First-principles data

BaSi2 in P4332, neutral Ba interstitial, 24-atom cell, Si-rich by PET-OMat-S (machine-learned potential) => formation energy E_f 3.9 eV
KErTe2 in R-3m, (11-20)-oriented surface, 4.4 Å thick film by HSE06 hybrid DFT => magnetization M 0.8 Bohr magnetons per atom
ZnPS3 in R-3, two-dimensional crystal, 4L by DFT-LDA => electron affinity 4.2 eV
MgYAgAu in I4/mmm by DFT (PBEsol) => K_0 80 GPa
Sr5Ga2Bi in Fmmm, Al substituting for Ga, 1 in 8 by HISS => DOS within ~0.4 eV of E_F 0.681 states/eV per atom
Co2Ni2Si3Ge5 in Cm, neutral vacancy on the Ge sublattice (next to 2 Co, 2 Ge, 2 Ni and 5 Si), 36 atoms per supercell by r2SCAN meta-GGA => average outward displacement of the defect's nearest neighbors 0.025 angstrom, max. displacement of host atoms 0.509 angstrom
Pt2ZnSi2 in C2/m by AM05 => E_f -0.5 eV atom⁻¹
KBaSb in P31m, neutral Ba interstitial, 27-atom cell, from the pure elements by MACE-MPA-0 (machine-learned potential) => formation energy E_f 1.1 eV
V in Pm-3n, (001)-oriented surface, 8.9 Å thick film by r2SCAN+D3(BJ)-ATM => DOS within ~0.2 eV of E_F 1.382 states/eV per atom
Mg3BN3 in P4/mmm, (110) surface, 4.4 Å film by HISS => electron affinity 2.6 eV
Cs2KCdF6 in C2/m, neutral O interstitial, 30 atoms per supercell by r2SCAN meta-GGA => DOS within ~0.4 eV of E_F 0.556 states/eV per atom
VAlO3 in P2_1/m, (100)-oriented surface, 19.6 Å thick film by r2SCAN meta-GGA (remark: not the ground state) => surface energy per unit area 1.6 J/m^2